{"compound": "Ga1 Mn1 Pd5", "space_group": "P4/mmm", "method": "DFT-LDA", "D(E) averaged from about 0.4 eV below to about 0.4 eV above E_F [states/eV per atom]": 0.820, "electron spin polarization in an energy window around E_F [%]": 13.61, "max. atomic spin moment m_s [μ_B]": 3.597}
{"compound": "B1 PbSe", "system": "point defect Ta_Pb, 1-in-16 replacement", "method": "rev-vdW-DF2", "remark": "doubtful: the moment doesn't fit the electron count, so bands are partly filled on this k-mesh", "calculated max. energy gap near E_F [eV]": 0.639, "calculated occupied-unoccupied gap [eV]": 0.000, "lab value": "undoped PbSe (cubic, Fm-3m): band gap 0.27 eV (300 K)"}
{"compound": "Ga1 Ni4 Pt4", "space_group": "I4/mmm", "system": "(100) facet, 7.8 Å thick film", "method": "GAM", "remark": "doubtful", "magnetization M [μ_B/atom]": 0.38}
{"compound": "Ga3 N1 P1 Sb1", "space_group": "P3m1", "method": "HSE06 hybrid DFT", "D(E) averaged from about 0.2 eV below to about 0.2 eV above E_F [states/eV per atom]": 0.115}
{"compound": "Co1 Ni1 Pt2", "space_group": "P4/mmm", "system": "(110) facet, 7.5 Å thick film", "method": "r2SCAN meta-GGA", "nearest-neighbor distance averaged over all atoms [Å]": 2.586, "film thickness (nucleus to nucleus) [Å]": 5.694, "shortest nearest-neighbor distance [Å]": 2.567}
{"compound": "Al4 Hf1 Ir5", "space_group": "P4/mmm", "system": "point defect Ru_Ir (13-fold site), 1-in-20 replacement", "method": "SevenNet-0 (machine-learned potential)", "energy of substitution [eV]": 0.28}
{"compound": "Ta1 Ti5", "space_group": "P-62m", "system": "point defect Hf_Ta, 1-in-6 replacement", "method": "mBEEF", "D(E) averaged from about 0.4 eV below to about 0.4 eV above E_F [states/eV per atom]": 1.325}
{"compound": "Sc10Ge3As3", "space_group": "P-62m", "system": "neutral Ge-on-As antisite, 32-atom cell", "method": "vdW-DF2", "D(E) averaged from about 0.4 eV below to about 0.4 eV above E_F [states/eV per atom]": 0.767}
{"compound": "PbZrO3", "space_group": "P21/c", "system": "(110) surface, 8.7 Å film", "method": "MACE-MPA-0 (machine-learned potential)", "E_surf [J/m²]": 0.71}
{"compound": "ordered Ta0.8Nb0.2", "space_group": "I4/m", "system": "(001) facet, 9.8 Å thick film", "method": "HSE06 hybrid DFT", "calculated E_g [eV]": 0.00}
{"compound": "Zr3IrRhAuZn3", "space_group": "P3", "system": "neutral Zn vacancy, 27-atom cell", "method": "r2SCAN meta-GGA", "D(E) averaged from about 0.4 eV below to about 0.4 eV above E_F [states/eV per atom]": 0.577}
{"compound": "Ag6 Au2 Sb1", "space_group": "Immm", "system": "(010) facet, 13.0 Å thick film", "method": "r2SCAN meta-GGA", "nearest-neighbor distance averaged over all atoms [Å]": 2.840, "film thickness (nucleus to nucleus) [Å]": 11.53, "shortest nearest-neighbor distance [Å]": 2.791}